Calculated properties

According to PBEsol on HSE06 geometries, a silicon-site vacancy in zircon-type ZrSiO$_4$ (charge 0, spin 1, about C1 symmetry, nucleus: O with 2 Zr at 1.97 Å, 2.44 Å from the atom with the most spin) (remark: a lower, rearranged state exists; the state is in doubt) has an isotropic hyperfine interaction with the oxygen-17 nucleus of -5.98 MHz, a ¹⁷O anisotropic HFCC A$_{aniso}$ (A∥ = A$_{iso}$ + 2A_aniso) of -4.67 MHz, a ¹⁷O quadrupole coupling constant of -0.73 MHz and a spin-up minus spin-down electron count in the atom's Voronoi cell of 0.065 electrons.
According to RPBE ΔSCF on r²SCAN+rVV10 geometries, a Co atom (in C11H10Co2O5; bonded to 5 C and Co) of the adsorbed product of the step CCTBA → CO* + C11H10Co2O5* (CCTBA dissociates at its Co-C bond) on clean TiN(100) surface (surface coverage 0.86 nm⁻²) (remark: not checked against measurements; the product may have lower forms; a charge-transfer final state, so the main line may lie higher; less sure for a transition metal in a compound) has a core-level Co 2p3/2 binding-energy shift (relative to Co bonded to 5 C and Co in gaseous CCTBA, after adding the adsorbate-free surface's work function) of -3.96 eV.
According to r²SCAN on r²SCAN+rVV10 geometries, an unsupported 8-cation-layer (101) slab cleaved from ferroelectric o-ZrO$_2$ (Pca21) (polar axis c, relaxed in-plane lattice, as-cut cell areas, positive face plus 1 OH⁻ and negative face plus 1 H⁺ per 37 Å² cell) (remark: not checked against measurements; rough, as the bare film leaves this phase) has a H$_2$O uptake energy of the bare film, normalised to the number of charge pairs placed on its faces (negative if favourable) of -2.323 eV.
At the DD-RSH-CAM level, a rhenium atom occupying a gallium lattice site in 3C-GaP shows a highest stable charge state of 1 e and a lowest stable net charge of -1 e.
According to ωB97M-V//ωB97X-D3(BJ), gaseous Rh(cyclo[C(CH2CH2)CHCHCHCH])(CO)2 has a ground-state spin multiplicity (2S+1) of 2.
According to HISS, an As vacancy–F complex in the interface region of Al$_2$O$_3$ on the As-terminated (001) surface of In$_{0.5}$Ga$_{0.5}$As (d = 1.1 Å into In$_{0.5}$Ga$_{0.5}$As, interface 1: upper As-term. In$_{0.5}$Ga$_{0.5}$As(001)/Al$_2$O$_3$) (remark: one site in one model; the same calculation in HSE06 missed its lab check) has a trap energy E$_T$ − E$_V$ for the +2/0 transition, with respect to the In$_{0.5}$Ga$_{0.5}$As valence band of 0.71 eV.
According to LDA, polar orthorhombic (Pca21) HfO2 with Ca on 3.12% of the cation sites and Ta on 6.25% of the cation sites (stress-free, one quasi-random Hf29Ta2CaO64 cell, uniform polarization reversal with oxygen crossing the cation planes, through Pbcm) (remark: not checked against measurements) has a ferroelectric switching barrier of 161.1 meV per formula unit, a ΔE(reversed − initial), same dopant site occupancy of 0.1 meV per formula unit and a switched charge density along c divided by two (P$_s$) of 67.3 μC/cm².
According to PBE0-D3(BJ)//ωB97X-D3(BJ), the product complex (PC) for the ligand exchange TaH$_2$(CH$_3$)Cl$_2$(g) + BH$_3$(g) → TaH$_3$Cl$_2$(g) + BH$_2$CH$_3$(g) (multiplicity: singlet) (remark: not checked against measurements) has a relative enthalpy at 298 K (vs. separated reactants) of -222.3 kJ mol⁻¹.
According to HSE06, O interstitial defect near the interface between SiO$_2$ and the underlying Si$_3$N$_4$ (depth 1.5 Å in amorphous Si$_3$N$_4$ measured from interface 2, 3 Si bonds in the +2 charge state, 2 Si bonds in the -2 charge state, E$_F$ at VBM(a-Si$_3$N$_4$), chemical potential from isolated O$_2$) (remark: one site in one model; not checked against measurements) has a defect formation energy in charge state 0 of -0.11 eV.
According to r²SCAN on HSE06 geometries, a boron-site vacancy paired with a carbon atom occupying a boron lattice site in h-BN (P6$_3$/mmc) (at the measured lattice, charge 0, spin 1, about Cs symmetry, nucleus: B with 3 N at 1.40 to 1.45 Å, 1.4 Å from the atom with the most spin) (remark: not fully relaxed) has a C$_Q$(¹¹B) of 3.54 MHz and a spin-up minus spin-down electron count in the atom's Voronoi cell of 0.002 electrons.
According to RPBE//rev-vdW-DF2, ZnCl$_2$ on Zn-precovered Ru(0001) (15.7 Zn/nm²) (simulation cell of 1.02 nm² in the surface plane) (remark: the same calculation in rev-vdW-DF2 missed its lab check on clean surfaces) has an adsorption energy, with more negative values meaning stronger binding of -0.13 eV.
According to PBEsol (partly with r²SCAN force constants) + T-matrix and Boltzmann transport, C on In's site in wurtzite InN (P63mc) (charge +1, C relaxed off the site, no free-carrier scattering, 1e20 defects/cm³) (remark: the same calculation in r2SCAN missed its lab check on dopants that give free carriers; the defect's scattering is probably a little low; from a small supercell, whose images affect the defect strongly; the host's gap nearly or wholly closes in this functional) has a mean inverse phonon lifetime at 0.5 THz from defect-induced force-constant changes alone of 0.19 ns⁻¹, a mean inverse phonon lifetime at 1 THz from defect-induced force-constant changes alone of 7.0 ns⁻¹, a mean inverse phonon lifetime at 1.5 THz from defect-induced force-constant changes alone of 110 ns⁻¹, a mean inverse phonon lifetime at 2 THz from defect-induced force-constant changes alone of 59 ns⁻¹, a mean inverse phonon lifetime at 3 THz from defect-induced force-constant changes alone of 93 ns⁻¹ and a mean inverse phonon lifetime at 4 THz from defect-induced force-constant changes alone of 98 ns⁻¹.
At the HSE06-D3(BJ)//r²SCAN+rVV10 level, the reaction H2(g) + CH3* → H* + CH4(g) (exchange with a surface group; the molecule's H atom bonds to the surface group's C atom, and the rest of the molecule stays on the surface) at a surface In atom on otherwise clean InAs(110) (a neighbouring As bears H, 1.57 nm² cell) (remark: not checked against measurements) shows an E$_{ads}$ before reaction (negative = bound) of -0.12 eV, an E$_{rxn}$ (separated products vs. separated reactants) of -0.09 eV, an E$_{rxn}$ with the gaseous product still adsorbed, relative to the separated reactants of -0.36 eV and a desorption energy of the gas-phase product of 0.27 eV.
At the LAK on r²SCAN geometries level, an O atom (bonded to 2 In and 2 Zn; 2.99 Å from the defect) at interstitial H (charge -1; as H on metal; nearest metals Zn at 1.6 Å, Zn at 1.8 Å, Zn at 2.5 Å, In at 2.9 Å and Zn at 3.3 Å) in amorphous In-Zn oxide (In:Zn = 1:2) (remark: such values missed their lab check; a learned potential made the glass; usually not the lowest form at this charge) shows a ¹⁷O quadrupolar coupling constant C_Q of 1.35 MHz.
According to optB86b-vdW, AbC/AbC-stacked SnSSe over ZrSe$_2$ (Se, Sn and S planes from the bottom up) (stacking listed bottom to top, anions in uppercase, layers strained to a common in-plane lattice constant) (remark: not checked against measurements; sensitive to the choice of valence shells) has a spacing of the atomic planes bounding the van der Waals gap of 2.992 Å.
According to r²SCAN + T-matrix and Boltzmann transport, the nickel interstitial in rutile SnO$_2$ (P4$_2$/mnm) (1 × 10^20 defects per cm^3, each with charge +2 and 2 unpaired electrons, no scattering by free carriers, mean over crystal directions) (remark: this method missed its lab check on dopants that give free carriers; the defect's scattering is probably a little low; leaves out scattering by the defect's spin or reorientation) has a k$_L$ (T = 300 K, boundary scattering length 20 nm) of 9.48 W m-1 K-1, a k$_L$ (T = 300 K, boundary scattering length 100 nm) of 16.4 W m-1 K-1 and a k$_L$ (T = 300 K, boundary scattering length 1000 nm) of 25.2 W m-1 K-1.